HfCdAs2O8(100) (#119) (t_film = 10.3 Å) was studied in PBEsol, where its electron affinity equals 4.98 eV. Within PBE, the (110) surface of B2 HfCo (Pm-3m) (11.2 Å film) (remark: doubtful) is found to have a density of states within about 0.2 eV of the Fermi level of 0.813 states/eV per atom, a largest spin moment on one atom of 0.001 μB and a spin polarisation near the Fermi level of 18.99 %. ordered Ga0.75Al0.25As(010) (#8) (t_film = 9.9 Å) was studied in r2SCAN, where its calculated smallest direct gap equals 1.931 eV. When Ga0.75Al0.25As (alloy, F-43m) is measured, the band gap is 1.81 eV (film, 300 K, direct, reflectivity). ε-InAu3(100) (t_film = 4.7 Å) was studied in PW91, where its density of states within about 0.2 eV of the Fermi level equals 0.373 states/eV per atom.